Computed values

When a defect pair of O at an interstitial site and Si at a substitutional site (Oᵢ–Si_Ge) in Ge (at the measured lattice, charge 0, Cs symmetry, local vibrational mode: the highest of 4, shared by the defect's O and Si) is calculated with DFT (PBEsol), the vibrational wavenumber in the harmonic approximation using a cell with 64 sites and a single k point is 967 cm-1.
When gaseous RuCl2 (name: ruthenium dichloride) is calculated with G0W0@ωB97X-D3(BJ)//ωB97X-D3(BJ) (remark: not checked against measurements), the binding energy of occupied level 1, counted from the highest, with levels of like energy grouped is 10.2 eV, the binding energy of occupied level 2, counted from the highest, with levels of like energy grouped is 10.5 eV, the binding energy of occupied level 3, counted from the highest, with levels of like energy grouped is 10.6 eV, the binding energy of occupied level 4, counted from the highest, with levels of like energy grouped is 11.5 eV, the binding energy of occupied level 5, counted from the highest, with levels of like energy grouped is 12.1 eV and the binding energy of occupied level 6, counted from the highest, with levels of like energy grouped is 12.1 eV.
When Pt migration by the vacancy mechanism in NbAl3 in I4/mmm (on Al's site, paired with a vacancy of Al, rich limits set by the pure elements or spontaneous vacancies, ignoring other compounds) is calculated with PBEsol on r2SCAN geometries (remark: the same calculation in r2SCAN missed its lab check; diffusion in real samples may be far faster), the diffusion activation energy at the equilibrium vacancy concentration under Nb-rich conditions is 4.11 eV and the diffusion activation energy at the equilibrium vacancy concentration under Al-rich conditions is 4.68 eV.
We ran LAK on r2SCAN geometries on an In atom (with a share of the trapped electrons; neighbours O at 2.10, 2.42, 2.48, 2.49 and 2.56 Å; nearest metal Zn at 2.52 Å; 2.66 Å from the defect) at interstitial H (charge -1; as a hydroxyl; nearest metals Zn at 2.3 Å, Zn at 2.6 Å, In at 2.7 Å, In at 2.9 Å and In at 2.9 Å) in non-crystalline In–Ga–Zn oxide with [In]:[Ga]:[Zn] = 5:1:6 (remark: such values missed their lab check, which had only other elements; a learned potential made the glass; it may ionize in a larger cell; metals trap two of the electrons, and in HSE06 such forms are almost never as stable as charge +1; includes a lasting rearrangement of the glass) and found that its ¹¹⁵In NQCC (C_Q) is -539 MHz and its quadrupolar asymmetry is 0.20.
We ran rev-vdW-DF2 on the band of the O-H stretch of hydrogen-bonded OH bonded to Si (2 modes per cell) at the reacting site before the step O-H* + O-MoOCl3* → (O)2MoOCl2* + HCl (earlier: MoOCl4 binds at O-H and loses Cl as HCl) on amorphous SiO₂ slab bearing 4.1 OH per square nanometer of surface (1.5 nm² cell) (remark: one small patch, and a learned potential made the glass) and found that its mean internuclear distance r of the bonds taking part in the stretch is 0.982 angstrom.
When Ta at an interstitial site (Taᵢ) in 4H-SiC (4H polytype, charge +3, no free-carrier scattering, 1e20 defects/cm³, averaged over directions) is calculated with PBEsol (partly with r2SCAN force constants) + T-matrix and Boltzmann transport (remark: the same calculation in r2SCAN missed its lab check on dopants that give free carriers; the defect's scattering is probably a little low; from a small supercell, whose images affect the defect strongly), the lattice thermal conductivity (T = 300 K, boundary mean free path Λb = 20 nm) is 19.6 W/(m·K), the lattice thermal conductivity (T = 300 K, boundary mean free path Λb = 100 nm) is 33.7 W/(m·K) and the lattice thermal conductivity (T = 300 K, boundary mean free path Λb = 1000 nm) is 47.5 W/(m·K).
When a defect pair of an In monovacancy and Si at the In position (V_In–Si_In) in CuAu-type InGaAs₂ (In and Ga in alternate (001) planes (the real alloy is mostly random), charge -2, atom: As with 1 Si at 2.39 Å and 2 Ga at 2.51 to 2.52 Å, 2.4 Å from the defect) is calculated with HSE06 ΔSCF on r2SCAN geometries (remark: such values missed their lab check; one k-point can split like atoms by about 0.3 eV), the ΔBE(As 3d) vs. defect-free bulk is -0.52 eV.
We ran RPBE//rev-vdW-DF2 on HCOOH* dissociation to CHOH* + O* on PF₃/Mo(110) with 3.6 PF₃ species/nm² (1.12 nm² cell) (remark: not checked against measurements) and found that its ΔE_rxn (species adsorbed separately) is -1.43 eV.
We ran ωB97X-D3(BJ) on the transition state of the gas-phase reaction CoCp2 + Si(OH)3(Si(OH)3) → Co(Si(OH)3)Cp + Si(OH)3(cyclo[CHCHCHCHCH]) (doublet path, step 1 of 2; second reactant: a molecular model of an oxygen vacancy, which is an Si-Si bond; surface modeled: silica) (remark: another of the model's groups binds in the highest saddle, which may lie too low) and found that its sum of atomic spin populations over the first reactant is 0.93.
We ran r2SCAN+rVV10//rev-vdW-DF2 on the reaction Ir(C2H4)2(acac)* → Ir(C2H4)2* + acac* on Ir(111) precovered with 5.6 CO per nm² (1.61 nm² cell, acac: acetylacetonate) (remark: the same calculation in rev-vdW-DF2 missed its lab check on clean surfaces' barriers; DFT didn't follow the whole path; it binds differently on the clean surface) and found that its difference in gas-referenced transition-state energy between the covered and clean surfaces (covered − clean) is 1.01 eV.
When the gas-phase protolysis MoHCp(CO)3 + HCOOH → Mo(HCOO)Cp(CO)3 + H2 is calculated with ωB97X-D3(BJ), the newly formed Mo–O bond distance in product 1 is 2.14 angstrom, the Mayer bond order (MBO) of the newly formed Mo–O bond in the first product is 0.65, the first product's Hirshfeld charge on molybdenum is 0.41 e, the length of the new H-H bond in the second product is 0.76 angstrom and the second-product Mayer bond order for the new H-H bond is 1.00.
We ran DD-r2SCAN on Fe at the Al position (Fe_Al) in AlN (net spin 5 μB at charge 0 and 4 μB at charge -1) (remark: such barriers missed their lab check, and real ones can be far lower) and found that its classical electron-capture energy barrier from the crossing of the configuration-coordinate curves, initial charge 0 is 1.55 eV and its Eb (Marcus), electron capture, q = 0 is 1.33 eV.
We ran HSE06 on r2SCAN geometries on a Ga atom (bonded to 4 O at 1.82 to 1.95 Å) in amorphous oxide of In and Ga in the atomic ratio 1:1 (defect-free, quenched sample 5) (remark: such values missed their lab check; a learned potential made the glass) and found that its ⁷¹Ga quadrupole coupling constant (C_Q) is 26.0 MHz.
We ran LAK ΔSCF on r2SCAN geometries on a Zn atom (with a share of the trapped electrons; neighbours O at 1.99, 1.99 and 2.10 Å; nearest metal In at 2.63 Å; 2.35 Å from the defect) at interstitial H (charge -1; as a hydroxyl; nearest metals Zn at 2.3 Å, Zn at 2.7 Å, Zn at 2.7 Å, Ga at 2.8 Å and In at 2.8 Å) in non-crystalline In–Ga–Zn oxide with [In]:[Ga]:[Zn] = 1:1:4 (remark: not checked against measurements; a learned potential made the glass; metals trap two of the electrons, and in HSE06 such forms are almost never as stable as charge +1; includes a lasting rearrangement of the glass; without the cell's charged background, about 0.2 eV higher per unit of positive charge) and found that its Zn 2p core-level shift (CLS) from the mean Zn binding energy in the pristine film is 0.30 eV.
When CH₄ on amorphous Si₃N₄ bearing F and NH at 4.3 and 4.3 per nm², respectively (coverage 0.86 per nm², intact) is calculated with rev-vdW-DF2//r2SCAN+rVV10 (remark: not checked against measurements; one small patch, and a learned potential made the glass; the surface is metastable, as it has a lower form), the adsorption energy, defined as E(adsorbate/surface) − E(surface) − E(free adsorbate) is -0.20 eV.
When Zn substituting for Cu at the Σ5 (310)[001] symmetric tilt grain boundary in θ-CuAl2 (1.1 solute atoms per nm²) is calculated with DFT (PBEsol) (remark: not checked against measurements; may include another fault beside the boundary; the solute's site lies off the boundary plane), the lowest segregation energy relative to the same kind of site in bulk CuAl₂ (negative if bound) is 0.00 eV.
When AlH(CH₃) adsorbed on the Al/Ni-terminated (110) surface of NiAl precovered with 2.4 dmap per nm² (1.64 nm² cell, dmap: 1-dimethylamino-2-propoxide) is calculated with optB88-vdW//rev-vdW-DF2 (remark: the same calculation in rev-vdW-DF2 missed its lab check on clean surfaces; the layer has a lower arrangement that the search missed), the ΔEf vs. Al(s) and CH₄(g) is -1.23 eV.
We ran HSE06 on r2SCAN geometries on an O atom (bonded to 1 In, 1 Ga and 1 Zn at 1.78 to 2.10 Å) in non-crystalline In–Ga–Zn oxide with [In]:[Ga]:[Zn] = 3:1:1 (defect-free, quenched sample 6) (remark: such values missed their lab check; a learned potential made the glass) and found that its ¹⁷O quadrupole coupling C_Q (eQV_zz/h) is 5.15 MHz.
When a Zn atom (bonded to 3 O; to 4 O without the defect; 1.73 Å from the defect) at an O vacancy with one H 2.2 Å away (charge -1; as H on metal; the missing O was bonded to 2 In and 2 Ga; the metals nearest to the vacant site are In at 1.5 Å, Zn at 1.7 Å, In at 2.3 Å, Ga at 2.8 Å and Ga at 3.7 Å) in amorphous In-Ga-Zn oxide (In:Ga:Zn = 4:2:3) is calculated with HSE06 on r2SCAN geometries (remark: such values missed their lab check; a learned potential made the glass; metals trap two of the electrons, and in HSE06 such forms are almost never as stable as charge +1; the sign means little, as η is near 1), the ⁶⁷Zn quadrupolar coupling constant C_Q is 20.8 MHz.
We ran PBEsol ΔSCF on r2SCAN+rVV10 geometries on a C atom (bonded to H and 2 O) of intact adsorbed HCOOH on bare (111)-oriented platinum surface (coverage 0.94 per nm²) and found that its C 1s core-level binding energy relative to EF (calibrated against one experimental peak) is 287.42 eV.
We ran r2SCAN+rVV10//rev-vdW-DF2 on the reaction CNH2* → NH2* + C* on Al/Co-terminated CoAl(110) (remark: not checked against measurements; the slab's lower magnetic state isn't used) and found that its ΔE_rxn (species adsorbed separately) is 0.09 eV.
We ran hybrid DFT (HSE06) on extra H atom at an interstitial site near the amorphous HfO₂/amorphous Al₂O₃ interface (5.8 Å into the amorphous HfO2 from interface 1, bonded to 1 O at charge +1, bonded to 3 Hf at charge -1, Fermi level at the VBM of amorphous HfO2, against H2 molecules) (remark: one site in one model; not checked against measurements) and found that its E_f (q = +1) is -3.44 eV.
When the reaction HF(g) → HF(surface, split or whole) on (0001) surface of GaN, three quarters of its topmost gallium atoms capped by NH₂ and the remainder by NH₃, following adsorption of 1.0 HF per square nanometer (1.05 nm² cell) is calculated with RPA@PBEsol//r2SCAN+rVV10 (remark: not checked against measurements; the polar slab has an unscreened field), the average reaction energy from zero to this coverage is -1.52 eV.
When the gas-phase protolysis Rh(EtCp)(cod) + N2H4 → Rh(NH2NH)(cod) + EtCpH (EtCpH: 1-ethylcyclopentadiene, cod: 1,5-cyclooctadiene) is calculated with ωB97M-V//ωB97X-D3(BJ) (remark: this method missed its lab check on transition metals' reaction enthalpies), the ΔHr(T = 298 K) is 135.6 kJ mol⁻¹, the ΔG of reaction at 100 °C and 1 bar is 124.9 kJ mol⁻¹, the ΔG of reaction at 200 °C and 1 bar is 121.7 kJ mol⁻¹, the ΔG of reaction at 300 °C and 1 bar is 118.5 kJ mol⁻¹ and the ΔG of reaction at 400 °C and 1 bar is 115.2 kJ mol⁻¹.